Calculated properties

r2SCAN+rVV10 gives Ca2HgSn (Fm-3m) a net magnetic moment of 0.0 μB/atom.
r2SCAN predicts that PdHf4Zr3O16 (P1) has a net magnetic moment of 0.0 μB/atom.
r2SCAN predicts that Mn9Ag2Al5 (P4mm) (remark: the magnetic order is undecided) has a net magnetic moment of 0.6 μB/atom.
r2SCAN gives TiTaC (F-43m) a net magnetic moment of 0.0 μB/atom.
r2SCAN predicts that KGdCu8Mg2Si4Te4Se12 (Pm) (remark: the magnetic order is undecided) has a net magnetic moment of 0.2 μB/atom.
r2SCAN gives YBi3O6 (Fmm2) a net magnetic moment of 0.0 μB/atom.
r2SCAN gives Y2NiSi (Amm2) a net magnetic moment of 0.0 μB/atom.
r2SCAN predicts that NaAg2CuHf2O6 (C2/m) has a net magnetic moment of 0.0 μB/atom.
PBEsol gives BaPtAu2Ga4 (P4/mmm) a net magnetic moment of 0.0 μB/atom.
r2SCANh predicts that MgAu2Cl4 (P2/m) has a net magnetic moment of 0.0 μB/atom.
optB86b-vdW predicts that GaF3 (R-3c) has a net magnetic moment of 0.0 μB/atom.
r2SCAN+rVV10 gives HgZnSeS (R3m) a net magnetic moment of 0.0 μB/atom.
r2SCAN gives AgNbO2F2 (Cmmm) a net magnetic moment of 0.0 μB/atom.
r2SCAN predicts that Pd2GaGe (P21) has a net magnetic moment of 0.0 μB/atom.
r2SCAN gives Li4Zr4O3 (R-3m) a net magnetic moment of 0.0 μB/atom.
HSE06 gives CsSeH (Pnna) a net magnetic moment of 0.0 μB/atom.
r2SCAN+rVV10 predicts that Nd2As3Se2 (C2/m) (remark: 4f moments left out) has a net magnetic moment of 0.0 μB/atom.
r2SCAN gives HoNi4In (Cmmm) (remark: 4f moments left out) a net magnetic moment of 0.0 μB/atom.
r2SCAN gives HgB18As4P16 (P-42m) a net magnetic moment of 0.0 μB/atom.
r2SCAN+rVV10 gives K3Ga7Ge3 (P4/nmm) a net magnetic moment of 0.0 μB/atom.
r2SCAN+rVV10 predicts that Ca3Pr4C2Br10 (P-1) (remark: 4f moments left out) has a net magnetic moment of 0.0 μB/atom.
HSE06 predicts that Na4ZnTeO6 (C2/m) has a net magnetic moment of 0.0 μB/atom.
r2SCAN+rVV10 gives CsNi3Ge2Si2 (R-3m) a net magnetic moment of 0.0 μB/atom.
r2SCAN gives RhV7S14 (P-3) (remark: the magnetic order is undecided) a net magnetic moment of 0.3 μB/atom.